gaseous Ti(iPr-amd)(C5Me5)(Et), from the P21/c polymorph, 8 formula units per primitive cell by r2SCAN on an unrelaxed geometry taken from a crystal -> E(S = 3/2) − E(S = 1/2) 315 kJ/mol